We ran HSE06 on Ba3SiS (Imma) and found that its volume is 40.3 Å³/atom.